DFT results

[r²SCAN+U] Ac2ScVO6 [P2_1/c, No. 14]: sizes of spin moments (with spin-orbit coupling, V) = 1.50 μB
[DFT-r2SCAN] PdVO4 [I4_1md, No. 109]: energy of formation = -1.57 eV per atom
[DFT-r2SCAN] Fe5Zn2B2 [Cmce, No. 64]: electrons per atom (filled shells, Fe 3d) = 6.8, band centre from the Fermi level (filled shells, Fe 3d) = -2.79 eV, electrons per atom (filled shells, Zn 3d) = 10, band centre from the Fermi level (filled shells, Zn 3d) = -7.48 eV, electrons per atom (filled shells, B 2p) = 2.8, band centre from the Fermi level (filled shells, B 2p) = -5.18 eV
[DFT-r2SCAN] Sc2Mg2Ag2CdTl [P-4m2, No. 115]: mean Bader charge (Sc) = 1.47 e, mean Bader charge (Mg) = 1.53 e, mean Bader charge (Ag) = -1.46 e, mean Bader charge (Cd) = -1.48 e, mean Bader charge (Tl) = -1.61 e
[DFT-r2SCAN] CsNaSiH6 [P312, No. 149]: energy of formation = -0.16 eV per atom
[r²SCAN+rVV10] Ba4Sb3 [I-43d, No. 220]: quadrupole coupling size (Sb) = 28.5 MHz, highest NQR line (Sb) = 8.55 MHz
[DFT-r2SCAN] Sc2AgZn2 [P4/mbm, No. 127]: nearest neighbours (Zn–Zn) = 2.57 Å, nearest neighbours (Sc–Zn) = 2.75 Å, nearest neighbours (Ag–Zn) = 2.77 Å
[DFT-r2SCAN] NpPtPH [P3m1, No. 156]: plasma frequency = 4.11 eV, rms Fermi velocity = 5.86 ×10⁵ m/s, resistivity times mean free path = 18.6 ×10⁻¹⁶ Ω m², lowest plasma frequency = 2.91 eV, highest plasma frequency = 5.80 eV, resistivity times mean free path along best axis = 11.0 ×10⁻¹⁶ Ω m²
[DFT-r2SCAN] ZrTaAg [P4/nmm, No. 129]: states at the Fermi level = 0.86 per eV per atom
[DFT-r2SCAN] YHfZr2P4 [P2/m, No. 10]: mean interband ε2 from 800 to 2500 nm = 14
[r²SCAN+U] CuHgMn2O6 [C2/m, No. 12]: net moment = 0.00 μB per atom
[DFT-r2SCAN] Pd15Sn4Bi [P4/mmm, No. 123]: mean interband ε2 from 800 to 2500 nm = 47